Simulation summary

formula; symmetry; theory; result
Li2P3; C2/m; r2SCAN meta-GGA; "occupation n_3p per P atom 3.8; VBM-referenced center of mass of the occupied P 3p partial DOS -3.42 eV"
Sr3Pd4In4; I-43m; r2SCAN meta-GGA; "occupation n_4d per Pd atom 9.4; centre of gravity of the occupied Pd 4d states with respect to the Fermi energy -3.09 eV; occupation n_5s per In atom 1.4; centre of gravity of the occupied In 5s states with respect to the Fermi energy -5.60 eV; occupation n_5p per In atom 2.4; centre of gravity of the occupied In 5p states with respect to the Fermi energy -2.11 eV"